Calculated properties

P6<sub>3</sub>/mmc Nb<sub>2</sub>AlC(0001) on top of R-3c GaF<sub>3</sub>(01-12); r2SCAN+rVV10; shortest film–substrate distance 2.10 angstrom; interface dipole potential step ΔV -1.78 eV